Simulation summary

At the r2SCAN level, Ba2Ni2Au (Immm) shows an ωp of 3.01 eV, a Fermi-surface rms average of vF of 3.55 ×10⁵ m/s, a bulk resistivity × electron mean free path of 21.4 ×10⁻¹⁶ Ω m², a min. plasma freq. of 1.73 eV, a max. plasma freq. of 3.79 eV and a resistivity–mean free path product along the best axis of 13.0 ×10⁻¹⁶ Ω m². According to r2SCAN, RhPtSb2 (P-3m1) has an ωp of 6.22 eV, a Fermi-surface rms average of vF of 8.20 ×10⁵ m/s, a bulk resistivity × electron mean free path of 10.8 ×10⁻¹⁶ Ω m², a min. plasma freq. of 5.83 eV, a max. plasma freq. of 6.41 eV and a resistivity–mean free path product along the best axis of 10.1 ×10⁻¹⁶ Ω m². At the r2SCAN level, WRu3 (P6_3/mmc) shows an ωp of 5.35 eV, a Fermi-surface rms average of vF of 3.92 ×10⁵ m/s, a bulk resistivity × electron mean free path of 7.34 ×10⁻¹⁶ Ω m², a min. plasma freq. of 4.73 eV, a max. plasma freq. of 6.41 eV and a resistivity–mean free path product along the best axis of 4.96 ×10⁻¹⁶ Ω m². At the r2SCAN level, Lu3Pd2Ga9 (Immm) shows an ωp of 2.88 eV, a Fermi-surface rms average of vF of 5.80 ×10⁵ m/s, a bulk resistivity × electron mean free path of 37.6 ×10⁻¹⁶ Ω m², a min. plasma freq. of 2.64 eV, a max. plasma freq. of 3.19 eV and a resistivity–mean free path product along the best axis of 31.9 ×10⁻¹⁶ Ω m². According to r2SCAN, MgMnPt4Al2 (R-3m) has an ωp of 6.64 eV, a Fermi-surface rms average of vF of 8.01 ×10⁵ m/s, a bulk resistivity × electron mean free path of 9.22 ×10⁻¹⁶ Ω m², a min. plasma freq. of 6.33 eV, a max. plasma freq. of 6.79 eV and a resistivity–mean free path product along the best axis of 8.89 ×10⁻¹⁶ Ω m². According to r2SCAN, Ti13S24 (P-1) has an ωp of 1.35 eV, a Fermi-surface rms average of vF of 1.83 ×10⁵ m/s, a bulk resistivity × electron mean free path of 53.4 ×10⁻¹⁶ Ω m², a min. plasma freq. of 0.68 eV, a max. plasma freq. of 1.72 eV and a resistivity–mean free path product along the best axis of 33.6 ×10⁻¹⁶ Ω m². According to r2SCAN, Cu3Zn2Ga (Cmmm) has an ωp of 8.37 eV, a Fermi-surface rms average of vF of 12.8 ×10⁵ m/s, a bulk resistivity × electron mean free path of 9.37 ×10⁻¹⁶ Ω m², a min. plasma freq. of 8.03 eV, a max. plasma freq. of 8.75 eV and a resistivity–mean free path product along the best axis of 8.66 ×10⁻¹⁶ Ω m². According to r2SCAN, Sc6Ir5Au (Cmmm) has an ωp of 4.72 eV, a Fermi-surface rms average of vF of 6.23 ×10⁵ m/s, a bulk resistivity × electron mean free path of 14.5 ×10⁻¹⁶ Ω m², a min. plasma freq. of 3.33 eV, a max. plasma freq. of 5.33 eV and a resistivity–mean free path product along the best axis of 11.7 ×10⁻¹⁶ Ω m². According to r2SCAN, Ca3Pt4Cd8 (Fm-3m) has an ωp of 3.20 eV, a Fermi-surface rms average of vF of 4.12 ×10⁵ m/s and a bulk resistivity × electron mean free path of 22.1 ×10⁻¹⁶ Ω m². According to r2SCAN, MgTi2Ni2 (P4/mbm) has an ωp of 3.00 eV, a Fermi-surface rms average of vF of 2.88 ×10⁵ m/s, a bulk resistivity × electron mean free path of 17.0 ×10⁻¹⁶ Ω m², a min. plasma freq. of 2.43 eV, a max. plasma freq. of 3.90 eV and a resistivity–mean free path product along the best axis of 10.5 ×10⁻¹⁶ Ω m². At the r2SCAN level, MgCu4ZnAl2 (P4/mmm) shows an ωp of 7.66 eV, a Fermi-surface rms average of vF of 12.7 ×10⁵ m/s, a bulk resistivity × electron mean free path of 10.8 ×10⁻¹⁶ Ω m², a min. plasma freq. of 7.31 eV, a max. plasma freq. of 7.83 eV and a resistivity–mean free path product along the best axis of 10.3 ×10⁻¹⁶ Ω m². At the r2SCAN level, CaPdCd (Pnma) shows an ωp of 4.66 eV, a Fermi-surface rms average of vF of 6.73 ×10⁵ m/s, a bulk resistivity × electron mean free path of 16.2 ×10⁻¹⁶ Ω m², a min. plasma freq. of 4.56 eV, a max. plasma freq. of 4.81 eV and a resistivity–mean free path product along the best axis of 15.4 ×10⁻¹⁶ Ω m². According to r2SCAN, Er4YAl15 (R-3m) has an ωp of 3.94 eV, a Fermi-surface rms average of vF of 6.48 ×10⁵ m/s, a bulk resistivity × electron mean free path of 22.0 ×10⁻¹⁶ Ω m², a min. plasma freq. of 3.84 eV, a max. plasma freq. of 4.12 eV and a resistivity–mean free path product along the best axis of 20.6 ×10⁻¹⁶ Ω m². According to r2SCAN, ordered Hf0.5Ti0.5As (R3m) has an ωp of 1.38 eV, a Fermi-surface rms average of vF of 2.49 ×10⁵ m/s, a bulk resistivity × electron mean free path of 68.3 ×10⁻¹⁶ Ω m², a min. plasma freq. of 0.96 eV, a max. plasma freq. of 1.54 eV and a resistivity–mean free path product along the best axis of 54.9 ×10⁻¹⁶ Ω m². According to r2SCAN, Mg3Ga2Al3 (P6_3/mmc) has an ωp of 4.59 eV, a Fermi-surface rms average of vF of 8.11 ×10⁵ m/s, a bulk resistivity × electron mean free path of 19.9 ×10⁻¹⁶ Ω m², a min. plasma freq. of 4.10 eV, a max. plasma freq. of 4.81 eV and a resistivity–mean free path product along the best axis of 18.4 ×10⁻¹⁶ Ω m². According to r2SCAN, AgTeF6 (P-31c) has an ωp of 2.05 eV, a Fermi-surface rms average of vF of 3.51 ×10⁵ m/s, a bulk resistivity × electron mean free path of 42.0 ×10⁻¹⁶ Ω m², a min. plasma freq. of 1.86 eV, a max. plasma freq. of 2.38 eV and a resistivity–mean free path product along the best axis of 31.6 ×10⁻¹⁶ Ω m².